Computed values

| crystal | space group | system | functional | remark | result | experimental value |
|---|---|---|---|---|---|---|
| Ac4Cu4O4Se3S | I4mm | - | r2SCAN | - | formation energy -2.2 eV/atom | - |
| CaGaGeRh₂ | I4mm, no. 107 | Cd_Ga, 1 out of 5 | r2SCAN | - | energy of substitution 1.6 eV | - |
| AsClMgO₄Pb | C2/c, no. 15 | - | SevenNet-l3i5 (machine-learned potential) | - | volume per atom 16 Å³ per atom | - |
| Ca2MgAu | P4/mmm | (110) surface, 10.2 Å film | sX-LDA | - | calculated bandgap energy 0.0 eV | - |
| ScMnGe | P31m | neutral Sc-on-Mn antisite, 27-atom cell, from the pure elements | PET-OMat-S (machine-learned potential) | - | formation enthalpy 0.1 eV | - |
| AlTaTiW(110) surface | P4mm, no. 99 | 9.2 Å slab | PBEsol | - | specific surface energy 2.5 J/m^2 | - |
| I₃Rb(001) surface | Pnma, no. 62 | 14.7 Å slab | PBEsol | - | calculated Eg^dir 1.924 eV | - |
| stannite-type CdCu₂SiTe₄ | - | Mn_Cu, 1 out of 8 | r2SCAN | - | energy of substitution 0.2 eV | - |
| GeLa₂Pt₂Si₃ | Amm2, no. 38 | - | r2SCAN | - | volume per atom 20 Å³ per atom | - |
| BaCoMnP₂ | I-4m2, no. 119 | - | HSE06 | - | calculated bandgap energy 0.0 eV | - |
| Hf5TiN6 | P-6m2 | Nb substituting for Hf (site 3 of 3), 1 in 20 | HSE06 | - | energy of substitution 1.1 eV | - |
| In₂Pd | C2/m, no. 12 | Sn_In (11-fold site), 1 out of 24 | TM | doubtful: it includes the strain energy of another functional's geometry | energy of substitution -0.2 eV | - |
| Mo₄TaTi(010) surface | Cmmm, no. 65 | 14.3 Å slab | PBEsol | - | density of electronic states g(E) within roughly 0.2 eV on either side of the Fermi level 1.167 states/eV per atom | - |
| BiPd₆Ta | P4/mmm, no. 123 | neutral Pd_Bi, supercell of 32 atoms | r2SCAN | - | density of electronic states g(E) within roughly 0.4 eV on either side of the Fermi level 0.437 states/eV per atom | - |
| Nb₃Ti₃Zr(010) surface | P2₁/m, no. 11 | 11.8 Å slab | HSE06 | - | calculated bandgap energy 0.0 eV | - |
| Ge7C | Pm | P substituting for Ge (site 3 of 7), 1 in 28 | HSE06 | - | energy of substitution 0.0 eV | - |
| HgTe₅Zn₄ | Imm2, no. 44 | - | MACE-MPA-0+D3(BJ) (machine-learned potential) | without LO-TO splitting | highest phonon wavenumber at q = 0 (without LO–TO splitting) 187 1/cm | - |
| Fe(001) surface | Fm-3m, no. 225 | 3.4 Å slab | r2SCAN | doubtful: it includes the strain energy of another functional's geometry | specific surface energy 1.6 J/m^2 | Fe (phase not stated): mean surface energy 2.1 J/m² (generally measured just below melting point) |
| CdMg₂Te₄Zn | Pmm2, no. 25 | neutral Zn_Te (next to 2 Cd and 2 Mg), 32-atom supercell, referenced to the pure elements | HSE06 | - | formation enthalpy 3.9 eV | - |
| TiNb2Mo | Fm-3m | - | PET-OMAD-S (machine-learned potential) | without LO-TO splitting | highest phonon wavenumber at q = 0 (without LO–TO splitting) 252 1/cm | - |
| Sc3Pd2Ge4 | C2/m | neutral H interstitial, 27-atom cell | PBEsol | - | density of electronic states g(E) within roughly 0.4 eV on either side of the Fermi level 0.382 states/eV per atom | - |
| Al₂Ir₂NiRu₃ | P4/mmm, no. 123 | - | SevenNet-0 (machine-learned potential) | - | G_VRH 66.24 GPa; E_VRH 181.2 GPa; C11 330.2 GPa; C12 196.5 GPa; C13 198.8 GPa; C33 239.8 GPa | - |
| CoIr₂Mn | P4/mmm, no. 123 | neutral Va_Mn, supercell of 32 atoms | r2SCAN | - | density of electronic states g(E) within roughly 0.4 eV on either side of the Fermi level 1.073 states/eV per atom; spin polarisation near the Fermi level 11.44 %; total magnetization of the cell 38.17 μB; highest spin magnetic moment among all atomic sites 3.470 μB | - |
| CrPt₅(110) surface | P4/mmm, no. 123 | 7.7 Å slab | r2SCAN+rVV10 | - | density of electronic states g(E) within roughly 0.2 eV on either side of the Fermi level 1.080 states/eV per atom; spin polarisation near the Fermi level 33.49 %; highest spin magnetic moment among all atomic sites 3.741 μB | - |
| Hf₂PSe | R3m, no. 160 | - | r2SCAN+rVV10 | - | density of electronic states g(E) within roughly 0.2 eV on either side of the Fermi level 0.561 states/eV per atom; Fermi-surface average of vF 4.972 10⁵ m/s | - |
| Co₄MoNi₂W | Cmmm, no. 65 | - | SevenNet-0 (machine-learned potential) | - | G_VRH 66.62 GPa; E_VRH 182.9 GPa; largest normal-mode wavenumber at the simulation cell's Brillouin-zone center 258.0 1/cm; ΔH_mix relative to WCo₂Ni (I4/mmm) and MoCo₂Ni (I4/mmm) -1.372 meV/atom; Poisson's ratio νH in the Hill approximation 0.373; longitudinal sound speed in the polycrystalline material 5.446 km/s | - |
| Ag₂Ca₃Mg | P4/mmm, no. 123 | neutral Va_Mg, supercell of 24 atoms | r2SCAN+SOC | - | density of electronic states g(E) within roughly 0.4 eV on either side of the Fermi level 0.661 states/eV per atom | - |
| AlAu₂Ti(110) surface | P4/mmm, no. 123 | 6.5 Å slab | r2SCAN | - | highest spin magnetic moment among all atomic sites 1.083 μB | - |
| Pb₄SSe₄Sn(11-20) surface | R3m, no. 160 | 6.4 Å slab | HSE06 | - | EA 3.7 eV | - |
| C₂MnY | P6₃/mmc, no. 194 | - | HISS | - | density of electronic states g(E) within roughly 0.4 eV on either side of the Fermi level 0.181 states/eV per atom; spin polarisation near the Fermi level -30.31 %; highest spin magnetic moment among all atomic sites 3.658 μB | - |
| Au₃Sb₂ | R-3m, no. 166 | Pb_Sb, 1 out of 14 | optB88-vdW | doubtful: it includes the strain energy of another functional's geometry | energy of substitution -0.1 eV | - |
| TiZnZr₄ | P4/mmm, no. 123 | - | r2SCAN | - | density of electronic states g(E) within roughly 0.2 eV on either side of the Fermi level 1.230 states/eV per atom | - |